{"compound": "the reaction COH* → CO* + H* on Ru(10-11)", "method": "optB88-vdW//rev-vdW-DF2", "remark": "the same calculation in rev-vdW-DF2 missed its lab check", "activation energy from the adsorbed reactant [eV]": 1.02}
{"compound": "non-crystalline InGaZnO4 carrying 6.9 OH per nm² of surface", "system": "surface O atom (bonded to H and In, and to Al of the adsorbate; 0.2 Å above the adsorbate-free surface's top heavy atom) beside intact adsorbed AlMe2Cl, surface coverage 0.86 nm⁻²", "method": "r²SCAN+rVV10", "remark": "one small patch, and a learned potential made the glass; the surface is metastable, as it has a lower form; a bond of the surface opens", "internuclear distance of the oxygen-hydrogen bond [Å]": 0.97, "internuclear distance of the oxygen-indium bond [Å]": 2.16, "O–Al bond length to the adsorbate [Å]": 1.82}